Simulation summary

Compound	Case	Theory	Remark	Rising-edge energy at 0.25 Mb in the O K-edge absorption spectrum [eV]	Spectral centroid E_c of the oxygen K-edge absorption in the range 528 to 548 eV [eV]	Position of the only O K-edge absorption peak [eV]
amorphous InGaZnO₄ (a-InGaZnO₄)	O atom (of a hydroxyl; neighbours Ga at 1.87 Å (which has 5 O), In at 2.10 Å (6 O); H at 0.995 Å; 1.0 Å from the defect) at interstitial H (charge +1; as a hydroxyl; nearest metals Ga at 2.3 Å, In at 2.6 Å, Ga at 2.6 Å, Zn at 2.7 Å and Ga at 2.9 Å), broadening width 1 eV, energies corrected to reproduce the experimental peak in ZnO	r2SCAN with a full core hole	such values missed their lab check; a learned potential made the glass	533.81	539.55	538.5